DFT results

HISS gives V_O + H near the interface of a-HfO₂ on a-Al₂O₃ (in the amorphous Al₂O₃, 0.1 Å away from interface 1) (remark: one site in one model; shallow levels aren't counted; the passivant doesn't stay bonded at the defect; its depth differs with its charge) a stable defect charge at EF − EV = 0, with EV that of a-HfO₂ of 3 e and a stable defect charge for the Fermi level at the bottom of the conduction band of amorphous HfO₂ of -1 e.